{"formula": "Zr-Tl compound ZrTl6", "sg": "No. 225", "xc": "HSE", "formation enthalpy [eV atom⁻¹]": 0.08}